Task: estimate the r2SCAN+D3(BJ) result for Pd₅SeSnTe (Cmmm, #65).
Answer: ΔE_f -0.43 eV per atom

Q: What does LDA give for Ga3B2P3Sb2 (R3m) (remark: doubtful: it includes the strain energy of another functional's geometry)?
A: The ΔE_f is 0.03 eV per atom.

Q: What does r2SCAN give for BiLa₈N₂P₄Sb (Amm2, #38) (remark: doubtful: it includes the strain energy of another functional's geometry)?
A: The ΔE_f is -1.63 eV per atom.

Task: estimate the PET-OMAD-S (machine-learned potential) result for KNaSr2Br6 (R3).
Answer: ΔE_f -2.04 eV per atom

Q: What does PET-OMat-S+D3(BJ) (machine-learned potential) give for KBS2 (R-3c)?
A: The ΔE_f is -0.97 eV per atom.

Q: What does SG4 give for CHf₂N₂V (P3m1, #156) (remark: doubtful: it includes the strain energy of another functional's geometry)?
A: The ΔE_f is -1.37 eV per atom.

Q: What does r2SCAN+SOC give for AuLa₂ (Pnma, #62) (remark: doubtful: it includes the strain energy of another functional's geometry)?
A: The ΔE_f is -0.66 eV per atom.

Task: estimate the r2SCAN result for Al₆Ir₂NbTa₃ (P3m1, #156).
Answer: ΔE_f -0.68 eV per atom

Q: What does LDA give for Zr6C3O2 (C2/m) (remark: doubtful: it includes the strain energy of another functional's geometry)?
A: The ΔE_f is -1.79 eV per atom.

Q: What does SCAN+rVV10 give for Mo2SSe3 (Pmn21)?
A: The ΔE_f is -0.77 eV per atom.

Q: What does HSE06 give for Cu₂Se₂Sr (P3̄m1, #164)?
A: The ΔE_f is -1.05 eV per atom.

Q: What does PET-MAD-S 1.6 (machine-learned potential) give for MgLaAu4Zn2 (R-3m)?
A: The ΔE_f is -0.57 eV per atom.

Task: estimate the r2SCAN+SOC result for Y2CuAl3 (Cm).
Answer: ΔE_f -0.51 eV per atom

Task: estimate the r2SCAN result for SrW2O6 (C2/m).
Answer: ΔE_f -2.56 eV per atom

Q: What does AM05 give for Al₃Rh₇ (C2/m, #12) (remark: doubtful: it includes the strain energy of another functional's geometry)?
A: The ΔE_f is -0.56 eV per atom.

Q: What does r2SCAN+D3(BJ) give for AlBiSe (P21/m)?
A: The ΔE_f is -0.50 eV per atom.